First-principles data

CH3C(CH)CC(CH)CH3* → CH3C(C)CC(CH)CH3* + H* on Ru(10-11) by rev-vdW-DF2 -> d(C–H) at the transition state for the bond being cleaved 1.66 angstrom, modulus of the imaginary harmonic frequency of the transition structure on a rigid slab 830 cm^-1, Q_ads^TS (Bader, net) -1.05 e, ZPE difference between transition state and initial state -0.17 eV